Simulation summary

- hydroxylated m-HfO2(001) slab with 7.6 bridge-bonded OH per nm² of surface, N atom (in C8H24N4Ta; bonded to 2 C and Ta, and to Hf of the surface; one of 2 alike) of the adsorbed product of the step O-H* + Ta(NMe2)5 → O-Ta(NMe2)4* + HNMe2, 0.95 nm⁻² coverage: r2SCAN+rVV10 (remark: the product may have lower forms) d_min(N–C) 1.46 Å, max. N-C bond distance 1.47 Å, bonded N–Ta distance 2.36 Å, d(N–Hf_surf) 2.32 Å, vertical distance above the highest heavy atom of the adsorbate-free surface 1.2 Å